When Ba2CuF6 (Cmce) is calculated with GGA-PBEsol, the ΔH_f is -3.12 eV/atom.

We ran r²SCAN on CaGeSe₂ (No. 166) and found that its ΔH_f is -1.16 eV/atom.

We ran HSE on RbLu₂NbO₆ (No. 12) and found that its ΔH_f is -3.04 eV/atom.

When NaTlZn₂F₆ (No. 123) is calculated with r2SCAN+rVV10, the ΔH_f is -2.55 eV/atom.

When Ni₂O₃ (No. 12) is calculated with r²SCAN, the ΔH_f is -0.99 eV/atom. Measurements on Ni2O3 (phase not stated) find a formation enthalpy of -489.5 kJ/mol, or -1.015 eV/atom.

When BaFe(SO₄)₂ (No. 12) is calculated with r2SCAN+U, the ΔH_f is -2.08 eV/atom.

We ran r2SCAN+U on Mn₃Al₈O₁₈ (No. 148) and found that its ΔH_f is -2.87 eV/atom.

We ran GGA-PBE on MnCr₂O₆ (No. 136) and found that its ΔH_f is -1.81 eV/atom.

When Li₇Si₂B₃O₁₂ (No. 81) is calculated with r²SCAN, the ΔH_f is -2.61 eV/atom.

We ran GGA-PBE on U₂SbN₂ (No. 139) and found that its ΔH_f is -1.18 eV/atom.

We ran GGA-PBE on NbMnCo₂As₂ (No. 122) and found that its ΔH_f is -0.34 eV/atom.

When PdAl₂S₄ (No. 132) is calculated with r2SCAN+rVV10, the ΔH_f is -0.95 eV/atom.

When Cs₃As₅O₉ (No. 157) is calculated with r²SCAN, the ΔH_f is -1.54 eV/atom.

When Fe₄Co₃ (No. 166) is calculated with r²SCAN, the ΔH_f is -0.17 eV/atom.

We ran r²SCAN on Li₂NiH₆ (No. 164) and found that its ΔH_f is -0.21 eV/atom.

We ran GGA-PBE on MgBeF₄ (No. 82) and found that its ΔH_f is -3.33 eV/atom.

When Os₂NbAl (No. 225) is calculated with r²SCAN, the ΔH_f is -0.56 eV/atom.

When Pb₂FeVO₆ (No. 107) is calculated with r2SCAN+U, the ΔH_f is -1.79 eV/atom.

When ordered Mg₀.₈Cd₀.₂S (No. 82) is calculated with HSEsol, the ΔH_f is -1.41 eV/atom.

We ran GGA-PBE on Y₃As₂ (No. 127) and found that its ΔH_f is -1.22 eV/atom.

We ran r2SCAN+rVV10 on Ba₃PtSe₅ (No. 193) and found that its ΔH_f is -1.59 eV/atom.

We ran r²SCAN on RbBiF₄ (No. 109) and found that its ΔH_f is -2.74 eV/atom.

When Li₂FeS₂ (No. 12) is calculated with r²SCAN, the ΔH_f is -1.00 eV/atom.

We ran r²SCAN on Li10Mn2O7 (I-4m2) and found that its ΔH_f is -1.96 eV/atom.